Computed values

## dried amorphous SiO2, with strained, exposed Si and 1.4 free OH per nm², C atom (bonded to 3 H and C) of intact adsorbed SiMe3(OEt), coverage 0.69 per nm²
HSE06 ΔSCF on r2SCAN+rVV10 geometries results
remark: its lab check passed, but had no case like this; one small patch, and a learned potential made the glass; the surface is metastable, as it has a lower form
binding energy Eb of the carbon 1s level with respect to the vacuum level of the surface without adsorbates (calibrated to one measured line): 291.07 eV